At the LDA level, Nb3Ge [Cmcm, no. 63] (remark: doubtful: it includes the strain energy of another functional's geometry) shows an E_form of -0.27 eV/atom.